Compound & Space group & System & Functional & Remark & Result \\
\hline
Ru(C2H5)Cp(CO)2 adsorbed on Ru(10-15) precovered with 8.9 O per nm² & - & surface cell area 1.69 nm² & rev-vdW-DF2 & the layer rearranges into a higher form than its reference, and a lower one may exist; the layer has a lower arrangement that the search missed; the search may have missed a lower arrangement of the layer & net Bader charge of the adsorbate 0.08 e; adsorption-induced work function change -0.56 eV; largest harmonic frequency of the adsorbed species 3161 cm^-1 \\
Ge & No. 227 & substitutional Se on the Ge site at the 30° Shockley partial dislocation, Burgers vector 1/6⟨112⟩, line along ⟨110⟩, glide plane (111), core structure: glide set, with its core atoms paired along the line, one defect per 16.1 Å of line & dielectric-dependent r2SCAN hybrid on r2SCAN geometries & the same calculation in r2SCAN missed its lab check in Si; an electronic state is unsure & binding energy to the dislocation (positive = attractive) for a mid-gap Fermi level, charge state 0 at the core and +1 in the bulk 0.95 eV \\
Si2N2O & Cmc21 & sinoite structure, axes c < b < a, in shear on (100) along [001], other stresses relaxed & PBEsol & - & shear force per unit deformed area at 33.2% shear strain 14.5 GPa; shear force per unit deformed area at 35% shear strain -3.30 GPa \\
α-Al$_2$O$_3$ & - & pair made of a substitutional C impurity at the O site and a substitutional Mg impurity at the Al site ($\mathrm{C_{O}}$–$\mathrm{Mg_{Al}}$), charge 0, spin 1/2, about C1 symmetry, nucleus: Mg with 5 O at 1.94 to 2.17 Å, part of the defect, 2.44 Å from the atom with the most spin & r2SCAN on HSE06 geometries & - & ²⁵Mg nuclear quadrupole coupling constant 7.59 MHz; spin density integrated over the atom's Voronoi cell 0.027 electrons \\
amorphous SiO2 with 4.1 OH per nm² & - & band of the symmetric C-H stretch of CH3 bonded to Si (2 modes per cell) at the reacting site after the step O-H* + SiMe3(OMe) → O-SiMe2(OMe)* + CH4, 1.5 nm² cell & r2SCAN+rVV10 & not checked against measurements; one small patch, and a learned potential made the glass; the product may have lower forms & out-of-plane IR intensity per cell 0.9 km/mol \\
AlN & - & pair made of a substitutional Hf impurity at the Al site and a substitutional Sc impurity at the Al site ($\mathrm{Hf_{Al}}$–$\mathrm{Sc_{Al}}$), charge -1, spin 1, about Cs symmetry, nucleus: Al with 4 N at 1.80 to 1.91 Å, 3.2 Å from the atom with the most spin, mean of 2 alike & DD-PBE0 on HSE06 geometries & the isotropic part lacks core polarization & ²⁷Al isotropic hyperfine coupling constant 13.3 MHz; ²⁷Al dipolar hyperfine coupling b (A$_∥$ = a$_{iso}$ + 2b) 0.77 MHz \\
gaseous SbMe2(tBu) & - & name: (tert-butyl)dimethylantimony & binary-encounter-Bethe (BEB) theory on G0W0 levels//ωB97X-D3(BJ) & not checked against measurements & Maxwell-averaged electron ionisation rate coefficient ⟨σv⟩ at T$_e$ = 2 eV 9.2e-16 m³/s; Maxwell-averaged electron ionisation rate coefficient ⟨σv⟩ at T$_e$ = 3 eV 6.3e-15 m³/s; Maxwell-averaged electron ionisation rate coefficient ⟨σv⟩ at T$_e$ = 5 eV 3.7e-14 m³/s; Maxwell-averaged electron ionisation rate coefficient ⟨σv⟩ at T$_e$ = 10 eV 1.8e-13 m³/s \\
reconstructed clean m-ZrO$_2$(001) surface & - & recoil ejection of O from the surface, O sitting 1.62 Å below the top atom, 3-fold coordinated to substrate Zr, kicked straight out along the normal, lateral cell area 1.07 nm², 0 K & r2SCAN molecular dynamics & not checked against measurements & min. recoil energy required for ejection 12.1 eV; threshold recoil energy divided by the unrelaxed removal energy 1.26 \\
amorphous In-Ga-Zn oxide (In:Ga:Zn = 10:1:1) & - & O atom (bonded to 2 In and 1 Ga; 3.34 Å from the defect) at an O vacancy (charge +2; the missing O was bonded to 2 In and 1 Zn; nearest metals In at 2.4 Å, Zn at 2.5 Å, In at 2.6 Å, In at 3.3 Å and In at 3.6 Å) & r²SCAN & such values missed their lab check; a learned potential made the glass; the structure isn't a minimum in HSE06; includes a lasting rearrangement of the glass & ¹⁷O C_Q 4.87 MHz; electric-field-gradient (EFG) asymmetry η 0.63 \\
clean Si(111)-2×2 adatom surface & - & reaction Si2Cl6(g) → Si2Cl5* + Cl* (dissociative adsorption; Si2Cl5 goes to the Si rest atom and Cl to the Si adatom) at an adatom and the nearest rest atom (bare Si and bare Si), 1.54 nm² surface cell & RPBE//r2SCAN+rVV10 & not checked against measurements & adsorption energy prior to reaction, negative for binding 0.24 eV; reaction energy relative to the separated reactants -1.08 eV \\
interstitial-type Cl defect near the boundary of non-crystalline HfO$_2$ on non-crystalline In$_3$GaZn$_2$O$_8$ & - & on the amorphous In$_3$GaZn$_2$O$_8$ side of interface 2 at 0.3 Å, 1 O + 1 Zn neighbours in the +1 state and 2 Hf + 1 Zn in the -1 state & HSE06 & one site in one model; the defect moves or rebonds away from this site & M$_{tot}$ (spin) for charge state -1 0.00 μB; distance from the Cl atom to its nearest bonded neighbor, Hf, in the -1 charge state 2.498 Å; IAO atomic charge of Cl for the defect in charge state -1 -0.27 e \\
amorphous Al2O3 on monolayer MoS2 & - & S atom (bonded to 3 Mo at 2.39 Å; 3.1 Å from the defect's centre; 1.5 Å into the monolayer MoS2 from the interface) at an O dangling bond (backed by two Al) (charge -1; 1.1 Å into the amorphous Al2O3 from the interface) in a stack & r2SCAN ΔSCF on HSE06+D3(BJ) geometries & atoms' shifts narrowly missed their lab check; one small model of the interface; includes a wider rearrangement of the stack & S 2p CLS referenced to the mean line inside the monolayer MoS$_2$ without the defect -0.29 eV \\
Al$_4$Sb$_3$As & No. 215 & Ni interstitial ($\mathrm{Ni_{i}}$), alloy with ordered site occupancies & G0W0@r2SCAN + r2SCAN+rVV10 relaxation energies & a lower state may be missing; spin-orbit coupling matters here, and is left out; less sure for a partly filled d or f shell; a charge may not be stable; not converged with the cell's size; not checked against measurements & donor level (+1/0) above E$_v$ 0.43 eV \\
fourth transition state in the aqueous cleavage of the Si-O bond of SiF3-OSi(OH)3 (a cluster model of SiO2) by water (helped by F⁻) & - & 3 further explicit waters, etchant at 1 mol/L, associative path; at this point: Si-O breaks & B3LYP-D4/C-PCM & - & Si–O_LG distance (LG: leaving group) 2.731 Å; imaginary-mode frequency ν$_i$ (magnitude) 33 cm^-1 \\
ZnTe & - & substitutional Sb impurity at the Zn site ($\mathrm{Sb_{Zn}}$), spin state with total moment 0 μB for defect charge +1 and 1 μB for defect charge 0 & HSE06 & one vibration describes it poorly; such values missed their lab check & Huang–Rhys factor S for relaxation in charge state +1 from the geometry of charge state 0 71; effective phonon energy at charge +1, +1/0 configuration coordinate 9 meV; Huang–Rhys factor S for relaxation in charge state 0 from the geometry of charge state +1 120; effective phonon energy at charge 0, +1/0 configuration coordinate 6 meV \\
In-Zn-O in the amorphous phase (In:Zn at. ratio 2:1) & - & In atom (bonded to 5 O; 3.16 Å from the defect) at an O vacancy (charge 0; the missing O was bonded to 3 In; nearest metals In at 1.7 Å, In at 2.3 Å, In at 2.5 Å, In at 3.0 Å and In at 3.2 Å) & HSE06 on r2SCAN geometries & such values missed their lab check, which had only other elements; a learned potential made the glass; the structure isn't a minimum in HSE06 & quadrupole coupling constant C_Q of ¹¹⁵In 349 MHz \\
ceria (CeO$_2$) & - & missing O atom ($\mathrm{v_{O}}$), spin state with total moment 0 μB for defect charge +2 and 1 μB for defect charge +1 & HSE06 & - & ΔQ (+2/+1) 1.35 amu^½ Å; maximum displacement of any atom between the q = +2 and q = +1 geometries 0.12 Å \\
dissociation of adsorbed SiBrN(CH$_3$)$_2$ into adsorbed N(CH$_3$)$_2$ and SiBr on the Si-terminated Mo$_5$Si$_3$(110) surface & - & - & RPBE//rev-vdW-DF2 & - & forward barrier E$_a$,fwd, referenced to the adsorbed reactant 0.95 eV \\
bixbyite In$_2$O$_3$ & No. 206 & pair made of a substitutional Al impurity at the In site and a substitutional Mo impurity at the In site ($\mathrm{Al_{In}}$–$\mathrm{Mo_{In}}$), charge +3, C1 symmetry, atom: the defect's Al, with 5 O as neighbours & r²SCAN & the structure may be metastable in r2SCAN; further local modes may be missing & maximum eigenvalue of the atom's 3×3 on-site Hessian block (all other atoms frozen) 15.9 eV/Å²; self-force constant along the middle principal axis with the rest of the lattice frozen 14.5 eV/Å²; smallest eigenvalue of the on-site force-constant matrix with all other atoms held fixed 11.1 eV/Å² \\
the reaction CH3NCH* → CH3N* + CH* on Al-terminated Ni2Al3(10-11) & - & - & rev-vdW-DF2 & not checked against measurements & ΔE$_r$ (each adsorbed species calculated separately) -1.11 eV \\
YAl3N4 & Cm & Be on Y's site, an ordered alloy & DD-RSH-CAM & this method missed its lab check & transition level (+1/-1) above E$_v$ 1.95 eV; transition level (+1/-1) below E$_c$ 2.30 eV \\
amorphous In-Ga-Zn-O (In:Ga:Zn = 3:1:1) & - & O atom (bonded to 4 In; 3.07 Å from the defect) at an O vacancy holding one H (charge +1; as H on metal; the missing O was bonded to 2 In, 1 Ga and 1 Zn; nearest metals Ga at 1.8 Å, Zn at 2.3 Å, In at 2.6 Å, In at 2.9 Å and In at 3.1 Å) & r²SCAN & not checked against measurements; a learned potential made the glass; without the cell's charged background, about 0.2 eV higher per unit of positive charge; with the core hole its sign may differ & initial-state O 1s core-level binding energy shift relative to the O average in the defect-free film 0.28 eV; change in the atom's initial-state O 1s binding energy on introducing the defect 0.17 eV \\
4H-SiC & No. 186 & pair made of a substitutional P impurity at the C site and a substitutional vanadium impurity at the Si site, 4H polytype, charge 0, spin 1, on the quasi-cubic site of C and the quasi-cubic site of Si, about C3v symmetry, nucleus: C with 4 Si at 1.87 to 1.89 Å, 4.03 Å from the atom with the most spin, mean of 6 alike & HSE06 & - & isotropic ¹³C hyperfine coupling constant 3.21 MHz; dipolar ¹³C hyperfine coupling constant T (A∥ = a$_{iso}$ + 2T) 0.49 MHz; spin density integrated over the atom's Voronoi cell 0.006 electrons; N$_s$↑ − N$_s$↓ in the atom's PAW sphere 0.001 electrons; l = 1 component of the spin population in the atom's PAW sphere 0.003 electrons \\
BAs (F-43m) with a substitutional silicon concentration of 1.1×10²¹ cm⁻³ (3.12% of the boron sublattice) & - & neutral dopants on a regular lattice, r2SCAN cell of the dopant-free crystal, SOC off & TASK on r2SCAN geometries & not checked against measurements & calculated forbidden energy gap of the dopant-free host 1.574 eV \\
Ga-Zn-O in the amorphous phase (Ga:Zn at. ratio 2:1) & - & Zn atom (bonded to 4 O; 3.87 Å from the defect) at an O vacancy (charge 0; the missing O was bonded to 2 Ga and 1 Zn; nearest metals Ga at 1.2 Å, Ga at 1.5 Å, Zn at 2.7 Å, Ga at 3.5 Å and Zn at 3.6 Å) & LAK on r2SCAN geometries & such values missed their lab check; a learned potential made the glass; includes a lasting rearrangement of the glass & C_Q(⁶⁷Zn) 27.8 MHz \\
clean Ir(111) single-crystal surface & - & ordered monolayer of the thiol C6H6S (R-SH → RS* + ½ H2, R = phenyl), molecular coverage 5.24 nm⁻², 2 per periodic cell & rev-vdW-DF2 & this kind of calculation missed its lab check; such changes were mostly too negative & work-function modification Δϕ due to the coating -2.63 eV \\
missing O atom with N added, near the boundary of amorphous HfO$_2$ on amorphous SiO$_2$ & - & 5.5 Å deep in a-HfO$_2$, measured from interface 1 & HSE06 & one site in one model; a lower structure may be missing; includes a wider rearrangement of the stack; not checked against measurements & E$_{bind}$ of N (isolated-atom reference, positive = stable against loss of the atom), same charge +2 with and without the atom 2.07 eV \\
combined attack of HF and H3O⁺ on an AlCl2(H2O)-NHAl(OH)2(H2O) cluster representing AlN with Al–N bond rupture in aqueous medium & - & 3 further explicit waters, etchant at 1 mol/L, its parts already together, a path on which the metal first binds the new group & ωB97M-V/SMD//B3LYP-D4 & this method missed its lab check; the metal has fewer neighbors than in many solids, so may react far more easily than its film; the metal may hold too few waters; ωB97M-V's barriers on metals are below measured ones; forms with a further bridge, which can be much lower, were left out & gas-phase electronic contribution to ΔG‡ at 25 °C 83.0 kJ mol⁻¹; implicit solvation contribution to the free energy barrier at 25 °C -13.3 kJ mol⁻¹; ZPE contribution to ΔG‡ at 25 °C -8.4 kJ mol⁻¹; thermal enthalpy term ΔH‡_therm of the Gibbs energy of activation at 25 °C 1.1 kJ mol⁻¹; −TΔS‡ at 25 °C -3.0 kJ mol⁻¹ \\
Ru at the coincidence boundary between Cu (111) and W (110) & - & 1.11 nm² of interface per solute atom, supercell with 10:8 surface cells, rotation angle 5.3°, in-plane strains in W of -0.3% and -2.3% & PBEsol & not checked against measurements; an idealized interface, with no sites tried inside the W & segregation energy at the most stable site, relative to a substitutional site in bulk Cu (negative = favorable segregation) -0.96 eV \\
TiSi$_2$ & No. 63 & C49 structure with a < c < b, shear stress on (001) along [100] only, all other components zero & r²SCAN & past the first instability in r2SCAN & interatomic distance of the Si-Si neighbours stretched most by the load at 17.5% strain in shear 2.793 Å; interatomic distance of the Si-Si neighbours stretched most by the load at 21% strain in shear 2.866 Å; interatomic distance of the Si-Si neighbours stretched most by the load at 24.5% strain in shear 2.941 Å; interatomic distance of the Si-Si neighbours stretched most by the load at 28% strain in shear 3.018 Å \\
Si$_{28}$B$_6$P$_4$O$_{75}$ glass (a borophosphosilicate with Si, B and P in the atomic proportions 14:3:2) & - & reaction P-O + CH3OH → P-OCH3 + H-O of one molecule with one P-O bond, at one 1.57 Å bond picked for a low product, with the attacked P bonded to 4 O, and the leaving O to 1 P and 1 Si at an angle of 151° to the bond, in the product & r2SCAN+rVV10 & the glass is a bond-switching model & d(P–O) between the attacked and leaving atoms 3.18 Å; separation between the P under attack and the incoming molecule's O 1.56 Å; O–H distance (O from the molecule, H the transferred atom) 3.91 Å; distance between the leaving-group oxygen and the transferring hydrogen 0.99 Å \\
ZrS$_2$ & No. 164 & cleavage along the (0001) plane, 1T polytype, cleaved between atomic planes 2.97 Å apart, S-terminated on both sides & r2SCAN+rVV10 & not checked against measurements & relaxed work of separation W$_{sep}$ in the 1×1 surface cell (both surfaces combined) 0.311 J/m^2; unrelaxed cleavage energy (total for both faces) 0.311 J/m^2; peak tensile stress in unrelaxed cleavage 1.53 GPa; opening displacement at peak traction 0.64 Å \\